Calculated properties

DFT-r2SCAN gives polar orthorhombic (Pca21) HfO2 with Y on 12.5% of the cation sites and compensating vacancies on 3.12% of the O sites ((111) film at -2% biaxial strain, one quasi-random Hf28Y4O62 cell) (remark: not checked against measurements) a unit-cell edge length a of 5.210 Å, a unit-cell edge b of 5.043 Å and a c of 5.107 Å. DFT (LDA) gives wurtzite AlN with Sr on 25% of the cation sites and Ge on 25% of the cation sites (stress-free, one quasi-random Al24Sr12Ge12N48 cell) (remark: not checked against measurements) a unit-cell edge length a of 3.317 Å and a c of 5.210 Å. DFT (LDA) predicts that Zn/Si co-substituted AlN in the layered hexagonal phase, kept flat, with cation-site fractions of 16.7% and 16.7%, respectively (clamped to the wurtzite phase's (0001) plane at -1% biaxial strain, one quasi-random Al32Zn8Si8N48 cell) (remark: not checked against measurements) has a unit-cell edge length a of 3.048 Å and a c of 4.656 Å. DFT (LDA) gives zinc blende Al0.75Sc0.25N with Si on 4.17% of the cation sites and C on 4.17% of the anion sites (stress-free, one quasi-random Al34Sc12Si2C2N46 cell) (remark: not checked against measurements) a unit-cell edge length a of 4.457 Å. DFT-PBEsol gives layered perovskite Sr5Ti4O13 (Ruddlesden-Popper) with 1 K in place of Sr and 1 Ta in place of Ti for every 2 formula units (lowest arrangement found, stress-free, space group C2, the ideal Ruddlesden-Popper cell's axes a ≤ b) (remark: not checked against measurements) a unit-cell edge length a of 3.886 Å, a cell parameter along the b axis of 3.887 Å, a lattice constant c of 36.295 Å, a volume per f.u. of 274.05 Å3 and a mean bridging-anion bond angle between neighbouring octahedra of 171.4 degrees. DFT (LDA) gives rocksalt CaO with 8 Ca replaced by Zn in a supercell of 16 formula units (one quasi-random cell, stress-free, space group P1, pseudocubic axes a ≤ b ≤ c) (remark: not checked against measurements) a unit-cell edge length a of 4.445 Å, a cell parameter along the b axis of 4.537 Å, a lattice constant c of 4.552 Å, a volume per f.u. of 22.95 Å3 and a largest deviation of α, β or γ from 90° of 0.3 degrees. DFT-r2SCAN gives layered hexagonal (held flat) AlN with B on 8.33% of the cation sites and Gd on 8.33% of the cation sites (stress-free, one quasi-random Al40B4Gd4N48 cell) (remark: not checked against measurements) a unit-cell edge length a of 3.315 Å and a c of 4.332 Å. DFT-PBEsol gives Zn/Ge co-substituted GaN in the layered hexagonal phase, kept flat, with cation-site fractions of 12.5% and 12.5%, respectively (stress-free, one quasi-random Ga36Zn6Ge6N48 cell) (remark: not checked against measurements) a unit-cell edge length a of 3.310 Å and a c of 4.719 Å. r²SCAN+rVV10 gives gallium and lanthanum co-doped zinc blende AlN, 4.17 at.% Ga and 4.17 at.% La on the cation sublattice (stress-free, one quasi-random Al44Ga2La2N48 cell) (remark: not checked against measurements) a unit-cell edge length a of 4.419 Å. DFT-HSE06 gives wurtzite-structure Zn0.67Mg0.33O with 2.08% cation-site occupancy by silicon and 2.08% charge-compensating metal-site vacancies (stress-free, one quasi-random Zn30Mg16SiO48 cell) (remark: not checked against measurements) a unit-cell edge length a of 3.256 Å and a c of 5.171 Å. DFT-PBEsol predicts that polar orthorhombic (Pca21) ZrO2 with Sr on 6.25% of the cation sites and Ta on 12.5% of the cation sites (stress-free, one quasi-random Zr26Ta4Sr2O64 cell) (remark: not checked against measurements) has a unit-cell edge length a of 5.267 Å, a unit-cell edge b of 5.061 Å and a c of 5.110 Å. DFT (LDA) predicts that vacancy-compensated Sc-doped Zn0.67Mg0.33O in the layered hexagonal phase, kept flat, with 4.17% Sc and 2.08% vacancies per cation site (stress-free, one quasi-random Zn29Mg16Sc2O48 cell) (remark: not checked against measurements) has a unit-cell edge length a of 3.417 Å and a c of 4.293 Å.